DFT results

GeSe (germanium selenide) [Cmc2$_1$] by r2SCAN+rVV10 → magnetic moment per atom 0.00 Bohr magnetons per atom